DFT-LDA run on NbLi (Pm-3m) finished: mean atomic volume = 14 Å^3/atom